tetragonal TiNbSe in P4/nmm, no. 129 was studied in TPSS, where its density of electronic states g(E) within roughly 0.2 eV on either side of the Fermi level equals 0.619 states/eV per atom.
tetragonal BaAl<sub>2</sub>SnO<sub>6</sub> in P4/mmm, no. 123 (same cell size and shape as BaTi<sub>2</sub>SnO<sub>6</sub>) was studied in r2SCAN+rVV10, where its density of electronic states g(E) within roughly 0.2 eV on either side of the Fermi level equals 0.347 states/eV per atom.
ZnY2Cu2 in P4/mbm was studied in PBEsol, where its mean atomic volume equals 19.3 Å³/atom.
trigonal YGaN<sub>2</sub> in P-3m1, no. 164 was studied in r2SCAN, where its volumetric mass density equals 6.432 g/cc, its mean NN distance equals 2.279 Å, its a equals 3.260 Å, its c-axis length equals 15.71 Å and its average nearest-neighbor distance at the 6-coordinate Y site equals 2.369 Å.
Within mBEEF, rhombohedral ordered Rb<sub>0.75</sub>K<sub>0.25</sub>InSbH in R3m, no. 160 (remark: doubtful: it includes the strain energy of another functional's geometry) is found to have a heat of formation of -0.36 eV/atom.
Within PBEsol, YAl in Cmcm is found to have a heat of formation of -0.42 eV/atom.
Within vdW-DF2, Ta2MnIn in P4/mmm is found to have a mean atomic volume of 18.4 Å³/atom.
Within r2SCAN+rVV10, tetragonal CaMgAuSi<sub>2</sub> in I-4m2, no. 119 (same cell size and shape as SrMgAuSi<sub>2</sub>) is found to have a density of electronic states g(E) within roughly 0.2 eV on either side of the Fermi level of 0.209 states/eV per atom.
NbRu4Al3 in Cmmm was studied in PET-MAD-S 1.6 (machine-learned potential), where its bulk modulus K equals 201 GPa.
Within MS-PBEl, orthorhombic Hf<sub>3</sub>Ir<sub>2</sub>PdGaAl<sub>2</sub> in Amm2, no. 38 is found to have a reflectivity at 589 nm of 53.11 %, a k (589 nm) of 3.086, a real refractive index (193 nm) of 1.424 and a k (193 nm) of 2.484.
Within PBEsol, monoclinic Mn<sub>4</sub>Fe<sub>8</sub>CoNi in C2, no. 5 (remark: doubtful) is found to have a mean atomic volume of 10.3 Å³/atom.
Ge4SiC in P3m1 (-2% biaxial strain in the (0001) plane) was studied in PET-MAD-S 1.6 (machine-learned potential), where its strain energy equals 8.076 meV per atom and its average in-plane stress (tensile positive) equals -3.599 GPa.
rhombohedral Li<sub>2</sub>CaMgCl<sub>6</sub> in R3, no. 146 was studied in r2SCAN, where its lowest zone-center optical phonon frequency (negative if imaginary) equals 94.46 1/cm.
hexagonal SrAl<sub>2</sub>P<sub>2</sub> in P6<sub>3</sub>/mmc, no. 194 was studied in HSE06, where its heat of formation equals -0.82 eV/atom.
Within DD-r2SCANH, rhombohedral ordered K<sub>2.5</sub>Li<sub>0.5</sub>Sb<sub>0.5</sub>As<sub>0.5</sub> in R3m, no. 160 is found to have a calculated E<sub>g</sub> of 1.47 eV.
hexagonal CeTeF in P6<sub>3</sub>/mmc, no. 194 was studied in SevenNet-l3i5 (machine-learned potential), where its mean atomic volume equals 22.7 Å³/atom.